First-principles data

At the HSE06-D3(BJ)//r²SCAN+rVV10 level, the etch step H2O2(g) → H2O (near the surface, with no covalent bond to it) + O (on the site's own Si and its neighbour Si), with the surface's Si-Si parted (the first reaction of H2O2 near the Si-H end group's bond of (*Si)2(*SiH)SiH) on Si(100)-(2×1) passivated with one H per dimer atom (two per dimer) (1.18 nm² supercell) (remark: r2SCAN+rVV10 missed its lab check on barriers; another bond may react more easily) shows an activation barrier relative to the adsorbed state of 1.22 eV, an ETS relative to the separated reactants of 0.95 eV, a reverse barrier of 6.19 eV and an effective activation energy Ea,eff (largest uphill climb from any state to a later one) of 1.22 eV. At the HSE06-D3(BJ)//r²SCAN+rVV10 level, the reaction Mo(PhEt)(PhEt·H)* + H2 → MoH(PhEt)(PhEt·H)* + H* (with that H on an atom that held the fragment) on amorphous SiO2 with 4.1 OH per nm², carrying the product of O-H* + Mo(PhEt)2 → O-Mo(PhEt)(PhEt·H)* (surface cell area 1.45 nm²) (remark: not checked against measurements; a lower path may exist; a structure isn't fully relaxed; one patch of a glass that a learned potential made; the precursor's own reaction is doubtful; the saddle covers only part of the step; the slab has a lower form) shows an activation energy from the adsorbed state of 1.04 eV and an apparent activation energy relative to the separated reactants of 0.94 eV.